Calculated properties

With r2SCAN meta-GGA, we obtain for cubic SrCa7Ce8Re8H48 [F-43m, no. 216] (remark: the magnetic order is undecided) a magnetic moment of 0.11 μB/atom.
With r2SCAN+rVV10, we obtain for tetragonal Mg3CdS4 [P-4m2, no. 115] a magnetic moment of 0.00 μB/atom.
With r2SCAN meta-GGA, we obtain for hexagonal Nb3GaC2 [P63/mmc, no. 194] a magnetic moment of 0.00 μB/atom.
With r2SCAN+rVV10, we obtain for orthorhombic Sb5Se [Imm2, no. 44] a magnetic moment of 0.00 μB/atom.
Calculations on tetragonal BeCdSi2P4 [I-4, no. 82] with HSE06 hybrid DFT yield a magnetic moment of 0.00 μB/atom.
Calculations on monoclinic Bi7FeSb24Se48 [Cm, no. 8] with r2SCAN+rVV10 (remark: the magnetic order is undecided) yield a magnetic moment of 0.00 μB/atom.
Calculations on tetragonal Sr2NiTaO6 [I4/m, no. 87] with r2SCAN meta-GGA yield a magnetic moment of 0.10 μB/atom.
With r2SCAN meta-GGA, we obtain for tetragonal Ge2BP [I-42d, no. 122] a magnetic moment of 0.00 μB/atom.
With r2SCAN+rVV10, we obtain for AgBe2AlTe4 [I-4] a magnetic moment of 0.00 μB/atom.
With r2SCAN meta-GGA, we obtain for rhombohedral Y3MoO6 [R-3, no. 148] a magnetic moment of 0.00 μB/atom.
With r2SCAN meta-GGA, we obtain for monoclinic K2Sc2B2TeO10 [P21/c, no. 14] a magnetic moment of 0.00 μB/atom.
Calculations on Cu7Ge [P21/m] with r2SCAN meta-GGA yield a magnetic moment of 0.00 μB/atom.
With r2SCAN+rVV10, we obtain for monazite-type strontium selenate a magnetic moment of 0.00 μB/atom.
With r2SCAN+rVV10, we obtain for Cs2NaSbCl6 double perovskite [Fm-3m, no. 225] a magnetic moment of 0.00 μB/atom.
With r2SCAN meta-GGA, we obtain for PbGe3Se4 [Pm] a magnetic moment of 0.00 μB/atom.
Calculations on La12Ni6O25 [C222] with r2SCAN meta-GGA (remark: the magnetic order is undecided) yield a magnetic moment of 0.08 μB/atom.
Calculations on triclinic Co2Sn13 [P-1, no. 2] with r2SCAN meta-GGA yield a magnetic moment of 0.00 μB/atom.
With r2SCAN+rVV10, we obtain for tetragonal Ga2SbP [I-42d, no. 122] a magnetic moment of 0.00 μB/atom.
Calculations on perovskite lanthanum tungsten nitride with HSE06+D3 yield a magnetic moment of 0.00 μB/atom.
With r2SCAN+rVV10, we obtain for tetradymite-type Bi2Te2Se [R-3m] a magnetic moment of 0.00 μB/atom.
Calculations on orthorhombic CaMg3O4 [Cmmm, no. 65] with r2SCAN meta-GGA yield a magnetic moment of 0.00 μB/atom.
Calculations on Mg8Ga16Si7CAs32 [I-42m] with r2SCANh yield a magnetic moment of 0.00 μB/atom.
Calculations on monoclinic SrCoP2O7 [P21/c, no. 14] with r2SCAN+U (remark: the magnetic order is undecided) yield a magnetic moment of 0.00 μB/atom.
Calculations on orthorhombic PuReB2 [Pnma, no. 62] with r2SCAN meta-GGA yield a magnetic moment of 0.00 μB/atom.
Calculations on tetragonal Cu16Zn8SnGe7S32 [P-42m, no. 111] with r2SCANh yield a magnetic moment of 0.00 μB/atom.
Calculations on orthorhombic Mg40Zn7GeN32 [Imm2, no. 44] with r2SCAN meta-GGA yield a magnetic moment of 0.00 μB/atom.
Calculations on orthorhombic CuPtS2 [Pmna, no. 53] with r2SCAN meta-GGA yield a magnetic moment of 0.00 μB/atom.
Calculations on hexagonal trilithium arsenide (Li3As) [P63/mmc, no. 194] with r2SCAN meta-GGA yield a magnetic moment of 0.00 μB/atom.
With DFT-LDA, we obtain for hexagonal Zr3Al3C5 [P63/mmc, no. 194] a magnetic moment of 0.00 μB/atom.
Calculations on AgInSnS4 [Imma] with r2SCAN meta-GGA yield a magnetic moment of 0.00 μB/atom.
Calculations on monoclinic Cs16Cu15AuSe16 [C2/m, no. 12] with HSEsol yield a magnetic moment of 0.00 μB/atom.
With r2SCAN+rVV10, we obtain for ScNiSn [P-62m] a magnetic moment of 0.00 μB/atom.